{"formula": "InAl4P4As", "sg": "R3m, No. 160", "xc": "PBEsol", "compression modulus [GPa]": 79}
{"formula": "Na2SrSnCl6", "sg": "R3, No. 146", "case": "Zn_Na (site 1 of 2), 1 out of 8", "xc": "TASK", "net spin magnetisation per cell [μB]": 1, "maximum site-projected spin moment [μB]": 0.510}
{"formula": "ZrS2", "sg": "P63mc", "case": "Y substituting for Zr, 1 in 8", "xc": "r2SCAN+D3(BJ)", "lattice parameter a [Å]": 3.711, "c lattice constant [Å]": 11.66, "⟨dNN⟩ (dopant site, 6-fold coordination) [Å]": 2.678, "relative change in volume per atom [%]": 0.614}
{"formula": "Mg2IrAl3", "sg": "P6_3/mmc, No. 194", "case": "Al_Mg×, 36 atoms per supercell, pure elements as reference", "xc": "r²SCAN", "ΔEf [eV]": 0.5}
{"formula": "NbTi3O8", "sg": "Cm, No. 8", "case": "V_Ti× (site 1 of 3), 36 atoms per supercell, pure elements as reference", "xc": "r²SCAN", "ΔEf [eV]": 7.1}
{"formula": "DyNiSb2", "sg": "P4/nmm, No. 129", "xc": "r²SCAN", "E_f [eV per atom]": -0.7}
{"formula": "LaAgO", "sg": "P4/nmm, No. 129", "case": "(1 0 0) surface plane, 10.0-Å-thick slab", "xc": "r²SCAN", "nearest-neighbor distance averaged over all atoms [Å]": 2.458, "slab thickness between the outermost nuclei [Å]": 8.261, "shortest interatomic contact [Å]": 2.259}
{"formula": "HgTlCl", "case": "slab cut parallel to the (100) plane, thickness: approx. 9 Å, indexing: ordered cell, substitution: F for outermost Cl", "xc": "r²SCAN", "VBM depth below vacuum [eV]": 5.0}
{"formula": "FeCoSi", "case": "slab cut parallel to the (010) plane, ~7 Å thick, outermost Co replaced by Zr", "xc": "PBEsol", "electron work function [eV]": 3.2}
{"formula": "HgAuCu4Sb2S8", "sg": "Amm2, No. 38", "xc": "PBEsol", "volume [Å³ per atom]": 21}
{"formula": "Fe2Ir", "sg": "C2/m, No. 12", "case": "(0 0 1) surface plane, 5.8-Å-thick slab", "xc": "HSE06", "magnetic moment [μB/atom]": 2.5}
{"formula": "NbV2C2", "sg": "R-3m, No. 166", "case": "Vac_C×, cell size N_atoms = 35", "xc": "r2SCAN+SOC", "electronic DOS in a window of about ±0.4 eV centered on the Fermi energy [states/eV per atom]": 0.480}
{"formula": "Cd3HgZnS5", "sg": "R3m", "xc": "r²SCAN", "E_f [eV per atom]": -0.7}
{"formula": "ytterbium oxide bromide", "sg": "P4/nmm, No. 129", "case": "freestanding sheet, 3 ML", "xc": "sX-LDA", "remark": "4f levels left out", "VBM depth below vacuum [eV]": 8.1}
{"formula": "tetragonal tungstia", "sg": "P4/nmm, No. 129", "xc": "DD-r2SCANH", "calculated largest Eg near the Fermi energy [eV]": 2.095, "calculated gap between the highest occupied and lowest unoccupied levels [eV]": 2.095, "expt.": "WO3 (phase not stated): band gap 2.8 eV (orthorhombic)"}
{"formula": "Cu2SiSe3", "sg": "Imm2, No. 44", "case": "(0 1 0) surface plane, 11.5-Å-thick slab", "xc": "HISS", "calculated Eg^dir [eV]": 1.003}